Simulation summary

dried amorphous SiO<sub>2</sub> substrate with exposed, strained silicon sites and 1.4 × 10¹⁴ free OH groups per cm², C atom (bonded to H, O and C) of intact adsorbed benzaldehyde, θ = 0.69 nm⁻² by r²SCAN ΔSCF on r²SCAN+rVV10 geometries (remark: not checked against measurements; one small patch, and a learned potential made the glass; the surface is metastable, as it has a lower form; at best metastable, as a reacted form is lower; less sure, as electrons probably drifted into a level that the hole pulls down) -> core-level C 1s binding-energy shift (relative to C bonded to H, O and C in gaseous benzaldehyde) 0.64 eV, final-state (screening) part of the C 1s shift (relative to C bonded to H, O and C in gaseous benzaldehyde) -1.48 eV